Within HISS, the (11-20) facet of NiRuSi<sub>2</sub>Ta<sub>2</sub> (space group R3m) (slab thickness = 4.1 Å) is found to have a VBM depth below vacuum of 4.45 eV.
Within DFT (r2SCAN), a (100)-oriented slab of AsFSrZn (thickness of about 8 Å, with substitution of the outermost As by Bi) is found to have a VBM depth below vacuum of 2.86 eV.
Within r2SCAN+rVV10, a 2D form of Cl<sub>2</sub>PtS<sub>2</sub> (space group C2/m) (layer count 2) is found to have a VBM depth below vacuum of 7.04 eV.
The (010) facet of Pb<sub>3</sub>SSe<sub>3</sub>Sn (space group Cm) (slab thickness = 10.6 Å) was studied in hybrid DFT (HSE06), where its VBM depth below vacuum equals 4.77 eV.